Simulation summary

tin bismuth tantalum oxide (Sn₂BiTaO₆) in No. 146 | rMS-RPBEl | computed widest gap near the Fermi level 2.273 eV | computed gap between filled and empty levels 2.273 eV